Computed values

| Crystal | System | Method | Remark | Local magnetic moment on the Mn solute [Bohr magnetons] |
|---|---|---|---|---|
| Mn at the Σ9 (221)[1-10] symmetric tilt grain boundary in bcc Mo | substituting for Mo, 3.36 solute atoms per nm² | DFT-LDA | the functionals differ on the solute's moment | 0.00 |